Calculated properties

[DFT (PBEsol)] AlAu2Mg (I4/mmm) (remark: doubtful: it relaxed to a cell whose proportions differ from the given one's by over 8%): DOS within ~0.4 eV of EF = 0.268 states/eV per atom, energy relative to the composition-weighted average of Mg3Al and Au3Al in their I4/mmm forms = -353.7 meV per atom
[r2SCAN meta-GGA] Fe3Ge (Pm-3m), Re substituting for Fe, 8.33% Re: DOS within ~0.4 eV of EF = 0.431 states/eV per atom, spin polarization ratio near the Fermi energy = -18.36 %, net μ_spin per cell = 29.33 μ_B, largest local magnetic moment (spin contribution) = 2.792 μ_B
[r2SCAN meta-GGA] (110) GaMnRh2 surface (Fm-3m), t_film = 8.4 Å: net magnetization = 1.20 μB per atom
[BEEF-vdW] PdPtSeTe3, neutral V_Te center (site 1 of 3) in a sheet, 24-atom cell, μi = μi(pure element): formation enthalpy = 1.09 eV
[DFT (PBEsol)] BiCuO2 (C2/m): bulk modulus B0 = 63 GPa
[vdW-DF-cx] AlY4Zn, (101)-oriented slab, film thickness ~10 Å: DOS within ~0.2 eV of EF = 1.275 states/eV per atom
[r2SCAN+SOC] As2LaU (P4/mmm) (remark: doubtful: the cells may be in different spin or electronic states, so their differences needn't come from the stated change): net magnetization = 0.57 μB per atom
[r2SCAN meta-GGA] CdCu2GeSSe3 (Cm): calculated band-gap energy = 0.30 eV
[GW (G₀W₀@r2SCAN)] orthorhombic perovskite potassium metaniobate, As_O center (6-fold site), 1 in every 18 substituted: calculated largest Eg near the Fermi energy = 1.851 eV, calculated gap between the highest occupied and lowest unoccupied levels = 1.851 eV
[r2SCAN meta-GGA] SrMgAu2Ge2 (C2/m): cell parameter a = 7.700 angstrom, length of lattice vector b = 4.447 angstrom, lattice constant c = 7.423 angstrom
[r2SCAN+D3(BJ)-ATM] CuCd2GaS4 (Cm), (010) surface, 9.7 Å film: calculated band-gap energy = 1.12 eV
[r2SCAN meta-GGA] BaIr2BP (I4mm), neutral Ir vacancy, 25-atom cell: average outward displacement of the defect's nearest neighbors = -0.152 angstrom, largest host-atom relaxation distance = 0.299 angstrom
[r2SCAN meta-GGA] Rh5V, (010)-oriented slab, thickness ~11 Å, Ru replacing the outermost Rh atoms: DOS within ~0.2 eV of EF = 1.047 states/eV per atom
[HSEsol] In2NSr4 (I41/amd): DOS within ~0.4 eV of EF = 0.350 states/eV per atom
[HSE06 hybrid DFT] GeMo4Si2V (C2/c), Zn_Ge center, 1 in every 4 substituted: DOS within ~0.4 eV of EF = 0.431 states/eV per atom
[DFT-LDA] (110) Ni2Si4Zr3 surface (C2/m), t_film = 10.8 Å: DOS within ~0.2 eV of EF = 0.419 states/eV per atom
[DFT-LDA] InSbSe, Te substituting for Sb (site 2 of 2) in a sheet, 1 in 12 (remark: doubtful): E_vac − EF = 4.04 eV
[DFT (PBEsol)] (11-20) CuPt2Sc4Zn surface (R-3m), t_film = 4.6 Å: DOS within ~0.2 eV of EF = 0.914 states/eV per atom
[r2SCAN meta-GGA] (101) CuRh5 surface (P4/mmm), t_film = 10.4 Å: E_vac − EF = 4.67 eV
[r2SCAN meta-GGA] CoMn4Ti5 (P4/mmm) (remark: doubtful): DOS within ~0.4 eV of EF = 0.771 states/eV per atom, spin polarization ratio near the Fermi energy = -55.30 %, largest local magnetic moment (spin contribution) = 2.051 μ_B
[HSE06 hybrid DFT] Ir3NiSi2 (P-4m2), As substituting for Si, 1 in 8: ΔE_sub = 1.00 eV
[DFT-LDA] Ag4PdSr (F-43m) (remark: doubtful: the average over energy may be far from the value at the Fermi level itself, and can even change the other way): DOS within ~0.4 eV of EF = 0.300 states/eV per atom
[MS-B86bl] ZrMoSi (Pnma), (001) surface, 8.2 Å film (remark: doubtful: it includes the strain energy of another functional's geometry): specific surface energy = 2.48 J/m2
[r2SCAN meta-GGA] A15 PdTi3, Ta_Ti center, 1 in every 24 substituted: ΔE_sub = 0.13 eV
[r2SCAN+D3(BJ)] YLuSc2O6 (R3), neutral O vacancy (site 2 of 2), 40-atom cell: calculated largest Eg near the Fermi energy = 3.102 eV, calculated gap between the highest occupied and lowest unoccupied levels = 1.563 eV
[r2SCAN+rVV10] (110) RhSc2Zn surface (Fm-3m), t_film = 4.6 Å: specific surface energy = 1.49 J/m2
[rMS-RPBEl] AsC2SbTa4 (P-6m2): DOS within ~0.4 eV of EF = 0.365 states/eV per atom
[r2SCAN meta-GGA] YScCSe (R3m): calculated largest Eg near the Fermi energy = 0.414 eV, calculated gap between the highest occupied and lowest unoccupied levels = 0.414 eV
[DFT (PBEsol)] TaAu2Cu, (110) film, about 8 Å thick: cell parameter a = 4.026 angstrom, length of lattice vector b = 7.745 angstrom, average nearest-neighbor distance = 2.667 angstrom, distance between the outermost atomic planes = 6.251 angstrom
[DFT-LDA] CoHfRuSc (F-43m), Ir_Co center, 1 in every 8 substituted (remark: doubtful): net μ_spin per cell = 0.014 μ_B
[HSE06 hybrid DFT] CdMgO4Zn2 (I-42m), neutral V_Cd center, supercell of 32 atoms: net μ_spin per cell = 2 μ_B, largest local magnetic moment (spin contribution) = 0.433 μ_B
[GW (G₀W₀@HSE06)] Cd4Hg3SeTe6 (P1), neutral V_Te center (site 3 of 6), supercell of 28 atoms: calculated largest Eg near the Fermi energy = 1.492 eV, calculated gap between the highest occupied and lowest unoccupied levels = 1.492 eV